DFT results

orthorhombic Mo₂C (Pbcn, No. 60), Pd dissolved, element-rich limits at μ_i = μ_i(pure element) or where a vacancy formation energy reaches zero, other compounds neglected by RPBE on r2SCAN geometries (remark: the same calculation in r2SCAN missed its lab check) => activation energy for Mo-vacancy-mediated diffusion at equilibrium under Mo-rich conditions, referenced to the most stable site 4.82 eV, activation energy for Mo-vacancy-mediated diffusion at equilibrium under C-rich conditions, referenced to the most stable site 4.55 eV
cubic Mo₃Si (Pm3̄n, No. 223), Na dissolved, element-rich limits at μ_i = μ_i(pure element) or where a vacancy formation energy reaches zero, other compounds neglected by PBEsol on r2SCAN geometries (remark: the same calculation in r2SCAN missed its lab check) => activation energy for Mo-vacancy-mediated diffusion at equilibrium under Mo-rich conditions, referenced to the most stable site 4.84 eV, activation energy for Mo-vacancy-mediated diffusion at equilibrium under Si-rich conditions, referenced to the most stable site 4.33 eV